DFT results

Crystal & Space group & Method & Energy relative to the R3c structure [meV/atom] \\
\hline
Li1 O3 Ta1 & Cmcm & DFT (LDA) & 221.7 \\